Computed values

Q: What does DFT-r2SCAN give for Ag3Ir2 (R-3m, no. 166)?
A: The ΔHf is 0.3 eV/atom.

Task: estimate the DFT (LDA) result for InTeTl (C2/m, no. 12) (in the unit cell of TlInSe).
Answer: DOS within ~0.2 eV of EF 0.288 states/eV per atom